Q: What does HSE06 give for interstitial C near the interface of amorphous HfO2 on amorphous InGaZn4O7 (1.1 Å into the amorphous InGaZn4O7 from interface 2, bonded to 3 O at charge +4, bonded to 1 In + 2 O at charge 0) (remark: one site in one model; one charge is only metastable; includes a wider rearrangement of the stack; the defect moves or rebonds away from this site; not converged with the cell's size; its depth differs with its charge; this method missed its lab check)?
A: The +2/+1 CTL referenced to the VBM of amorphous InGaZn₄O₇ is 4.32 eV, the (+2/+1) charge transition level below the CBM of amorphous InGaZn₄O₇ is -1.84 eV, the +2/+1 CTL referenced to the VBM of amorphous HfO₂ is 4.34 eV and the (+2/+1) charge transition level below the CBM of amorphous HfO₂ is 1.22 eV.

Task: estimate the TASK result for O interstitial near the amorphous Al₂O₃/amorphous InGaZn₄O₇ interface (0.7 Å into the amorphous Al2O3 from interface 1, bonded to 1 Al + 3 Zn at charge +1, bonded to 1 Al + 1 Ga + 1 Zn at charge -2) (remark: one site in one model; the glass itself may hold the carrier; the defect moves or rebonds away from this site; not converged with the cell's size; the same calculation in HSE06 missed its lab check).
Answer: 0/-2 CTL referenced to the VBM of amorphous InGaZn₄O₇ 0.17 eV